Calculated properties

Calculations on an In atom (bonded to 5 O at 2.07 to 2.21 Å) in InGaZnO₄ (amorphous, quench rate = 270 K/ps) (pristine, quenched model 7) with r2SCAN with semicore states (remark: such values missed their lab check, which had only other elements; a learned potential made the glass) yield a ¹¹⁵In NQCC (C_Q) of 140 MHz.

Calculations on a freestanding HfO₂ membrane with (001) faces and 6 cation layers, derived from the polar oIII polymorph (Pca2_1) (polar axis c, 1×2 cell, with 2 × (OH⁻ added on the positive face and H⁺ added on the negative face), doped with 1 N for O and 1 F for O per 52 Å² cell, dopants in the outermost cation layer at the polarization's positive face) with one-shot HSE06 on r2SCAN+rVV10 orbitals and geometries (remark: the same calculation in r2SCAN+rVV10 missed its lab check; includes a lasting rearrangement of the host) yield a segregation energy E_seg relative to the slab center (negative = favorable) of -1.059 eV per N.

With HISS, we obtain for V_O in a-In-Ga-Zn-O (In:Ga:Zn = 4:2:3) (sample #5, 168 atoms) (remark: a learned potential made the glass; not checked against measurements) a long-range migration barrier from the lowest-energy site, charge state +2 of 1.71 eV.

With r2SCAN + T-matrix and Boltzmann transport, we obtain for Er on Si's site in zinc-blende GeSi in F-43m (ordered model, charge -1, Er relaxed off the site, no free-carrier scattering) (remark: this method missed its lab check on dopants that give free carriers; rough, as it's largely extrapolated to long waves; the real, disordered material conducts heat much less well; rough, as an atom is too loosely held to be harmonic) a lattice thermal conductivity (LTC) with 1 × 10^21 defects/cm^3 at T = 300 K of 6.18 W/mK.

Calculations on a C atom (in C6H17HfN2O2; bonded to 3 H and C; one of 2 alike) of the adsorbed product of the step O-Hf(NEtMe)3* + H2O2 → O-Hf(NEtMe)2(OOH)* + HNEtMe (earlier: Hf(NEtMe)4 binds at O-H and loses NEtMe as HNEtMe) on α-cristobalite SiO₂(101) slab with single (Q3) silanols at a coverage of 4.9 nm⁻² (surface concentration Γ = 0.61 nm⁻²) with HSE06 ΔSCF on r2SCAN+rVV10 geometries (remark: not checked against measurements; the product may have lower forms) yield a C 1s binding energy shift relative to C bonded to 3 H and one C in gas-phase Hf(NEtMe)4 of -0.37 eV.

Calculations on interstitial hydrogen (Hᵢ) in anosovite-type tritantalum pentanitride (chemical potentials referenced to the elemental phases) with r2SCAN with HSE06 band edges (remark: a lower state may be missing; not checked against measurements) yield a formation energy for EF in the middle of the band gap of -0.41 eV and a defect charge state q (EF at midgap) of 1 e.

Calculations on the decomposition of surface-bound CCHCCH₂O to surface-bound CCHCCHO and hydrogen adatom on Ru(101̄1) with optB88-vdW//rev-vdW-DF2 (remark: the same calculation in rev-vdW-DF2 missed its lab check) yield an activation barrier relative to the adsorbed reactant of 0.53 eV.

With HSE06 on r2SCAN geometries, we obtain for an O atom (neighbours Ga at 2.06 Å (which has 4 O), In at 2.09 Å (4 O), In at 2.20 Å (6 O), In at 2.63 Å (6 O); 2.82 Å from the defect) at an O vacancy (charge +1; the missing O was bonded to 3 In and 1 Ga; nearest metals Ga at 1.7 Å, In at 1.9 Å, In at 2.4 Å, In at 3.2 Å and Ga at 3.4 Å) in a-InGaO (In:Ga = 3:1) (remark: a learned potential made the glass; it may ionize in a larger cell; this form is never the stable one in HSE06) a s-like net spin within the atom's PAW radius of 0.015 electrons and a p spin population ρp inside the atom's PAW sphere of 0.062 electrons.

With r2SCAN+rVV10, we obtain for the reaction SiH4 → SiH3* + H* (dissociative adsorption) on bare Ir(111) (1.02 nm² cell) (remark: not checked against measurements; other bonds change too) an overall reaction energy, from the separated reactants to the product of -2.78 eV.

With scalar-relativistic LDA, we obtain for the Ne + Rb system (two neutral atoms in free space) (lowest-lying state found, central collision (b = 0), energy in the centre-of-mass frame) (remark: not checked against measurements) a classical turning point at 1000 eV of 0.4557 Å and a classical turning point at 3000 eV of 0.298 Å.

Calculations on an O atom (bonded to 1 In, 1 Ga and 2 Zn at 1.84 to 2.19 Å) (the lower in coupling of 2 such) in In-Ga-Zn oxide (amorphous, 2:1:3 metal atomic ratio) (pristine, quenched model 2) with r²SCAN (remark: such values missed their lab check; a learned potential made the glass) yield a ¹⁷O quadrupolar coupling constant C_Q of -1.46 MHz and a η (EFG) of 0.77.

With r2SCAN ΔSCF on r2SCAN+rVV10 geometries, we obtain for a surface Mo atom (bonded to 10 Mo, and to Cl of the adsorbate; level with the adsorbate-free surface's top heavy atom; one of 2 alike) beside the adsorbed product of the step HfCl4 → HfCl3* + Cl* on bare (110)-oriented molybdenum surface (surface concentration Γ = 0.89 nm⁻²) (remark: its lab check passed, but had no case like this; the product may have lower forms) a Mo 3d5/2 binding energy (referenced to the Fermi level, calibrated to one measured line) of 227.72 eV, a Mo 3d5/2 chemical shift referenced to the substrate's own Mo 3d5/2 line of -0.17 eV, a Mo 3d5/2 XPS shift due to initial-state effects, measured from the substrate's own peak of 0.00 eV and a Mo 3d5/2 final-state shift vs. the substrate line of -0.17 eV.

With LAK on r2SCAN geometries, we obtain for an In atom (neighbours O at 2.10, 2.14, 2.15, 2.18 and 2.19 Å; nearest metal Ga at 3.01 Å; 2.41 Å from the defect) at an O vacancy (charge +1; the missing O was bonded to 3 In and 1 Ga; nearest metals Ga at 1.8 Å, In at 2.4 Å, In at 2.5 Å, In at 2.6 Å and Zn at 3.0 Å) in amorphous In-Ga-Zn oxide (In:Ga:Zn = 1:3:2) (remark: not checked against measurements; a learned potential made the glass; the isotropic part lacks core polarization; this form is never the stable one in HSE06) an isotropic hyperfine interaction with the indium-115 nucleus of 192 MHz, a ¹¹⁵In hyperfine coupling tensor principal component (smallest in magnitude) of 182 MHz, a ¹¹⁵In HFCC (intermediate-magnitude principal component) of 183 MHz and a strongest principal hyperfine coupling to the indium-115 nucleus of 210 MHz.

Calculations on L12 Al₃Sc Σ5 (210)[001] STGB containing Ti substituted for Al (with 2.68 solute atoms per square nanometre) with r2SCAN + Landauer transport (remark: this method missed its lab check on pure metals' clean boundaries; what a magnetic solute adds depends strongly on the functional; the functionals differ on the solute's moment; may not be converged) yield a spin-resolved specific resistance (spin up) of 4.83 fΩ m² and a RA_↓ of 4.42 fΩ m².

With transition-state theory on ωB97M-V//r2SCAN+rVV10, we obtain for the reaction SiH2I2 → SiH2I* + I* on amorphous Si3N4 with 4.3 NH2 and 4.3 NH per nm² (1.16 nm² cell, gas at 10 Pa) (remark: r2SCAN+rVV10 missed its lab check on sticking probabilities; its edge-sharing tetrahedra may be unusually reactive; one patch of a glass that a learned potential made; the adsorbed molecule has a nearly broken bond; the slab has a lower form; with estimated vibrations) a log10 of the forward rate constant from the adsorbed state (s⁻¹) at 250 °C of 2.2.

With RPBE-D3//r2SCAN+rVV10, we obtain for BH3 adsorbed on Si(100)-(2×1), with one OH and one H on each dimer, and every OH on the same side of the row (coverage 0.85 per nm², intact) (remark: not checked against measurements; counts from the monomer, though the vapour can be largely dimers) an E_slab+ads − E_slab − E_ads,free of -1.01 eV.

With ωB97M-V//ωB97X-D3(BJ), we obtain for gaseous GaCl(NEtMe) (name: chloro(ethylmethylamido)gallium) a proportion of Ga 4s character in the extra electron's orbital in the optimised anion structure of 43 %, a proportion of Ga 4p character in the extra electron's orbital in the optimised anion structure of 24 %, a proportion of Cl 3p character in the extra electron's orbital in the optimised anion structure of 14 %, a proportion of N 2p character in the extra electron's orbital in the optimised anion structure of 8 % and a root-mean-square orbital radius r_rms of the excess electron (relaxed anion) of 2.0 Å.

Calculations on interstitial N in an amorphous Al₂O₃ stack with Mo(110) electrodes on both sides and 6.2 extra O per nm² (1.3 Å from the terminating plane of the electrode at interface 1, density per area 8.9×10¹³ cm⁻²) with LAK (remark: one site in one model; the defect moves or rebonds away from this site) yield a Bader electron transfer from the defect to the electrode of -1.23 and a Bader charge of the N atom of -1.61 e.

With r²SCAN, we obtain for the C11b MoSi2(110) / C54 TiSi2(001) junction (listed from the bottom up, strained by up to 2.8%, close-packed rows parallel, with a the shortest axis and c the longest) (remark: an idealized interface) an areal net Bader charge density of the lower MoSi₂ slab of -1.6 e/nm² and a net charge per unit area of the upper TiSi₂ from Bader analysis of 1.6 e/nm².

Calculations on HfNi₂Si₂ in I4/mmm, no. 139 with r2SCAN + Boltzmann transport (remark: this method missed its lab check) yield an electrical resistivity due to phonon scattering at 295 K, current along a of 15.3 μΩ cm, a ρph along the c axis at 295 K of 8.27 μΩ cm and a ρph,avg at 295 K (average over directions) of 11.9 μΩ cm.

With rev-vdW-DF2, we obtain for AlHCl₂* → AlCl₂* + H* on Al/Ni-terminated NiAl(110) (remark: this method missed its lab check) an activation barrier relative to the adsorbed reactant of 0.06 eV and an ETS relative to the gas-phase reactant of -1.86 eV.

Calculations on a germanium-for-phosphorus substitution (Ge_P) in zinc-blende boron monophosphide in F4̄3m, no. 216 (defect charge of -1) with HSE06 yield an on-site IFC of Ge (isotropic) of 21.3 eV/Å².

With DD-r2SCAN, we obtain for a sulfur-for-oxygen substitution (S_O) in m-zirconium oxide (3-fold Zr-coordinated O site, mean distance 2.09 Å, total magnetic moment 1 μB for q = +1 and 0 μB for q = 0) (remark: it has rearranged away from the named sites; one charge is never the lowest (negative U); the host also self-traps holes; such barriers missed their lab check, and real ones can be far lower) a classical barrier to hole trapping by the defect in charge state 0, from configuration-coordinate curves of 0.38 eV and a hole capture barrier from Marcus theory (initial charge state 0) of 0.09 eV.

Calculations on the carbon-hydrogen pair (C_O–Hᵢ) in beta-gallia (charge +3, at a 3-fold site of O, C1 but nearly Cs symmetry, local vibrational mode: the 4th highest of 5) with r²SCAN (remark: its lab check passed, but had no case like this) yield a harmonic vibrational frequency of 966 1/cm and a harmonic frequency with ¹³C substituted for ¹²C at the defect C atom of 942 1/cm.